Simulation summary

Calculations on rock-salt LaN (Fm-3m) with SevenNet-l3i5 (machine-learned potential) yield a G_Hill of 46.07 GPa, a modulus of elasticity (Hill average) of 123.3 GPa, a C11 of 162.4 GPa, a C12 of 109.1 GPa, a C44 of 66.43 GPa and a VRH Poisson's ratio of 0.338.